Calculations on TiCaSe3 (Pm-3m) with r2SCAN+rVV10 yield a R(589 nm) of 62.77 %, a refractive index at a wavelength of 589 nm of 2.037, an Im(ñ) at 589 nm of 3.559, a refractive index at a wavelength of 193 nm of 1.654 and an Im(ñ) at 193 nm of 1.139.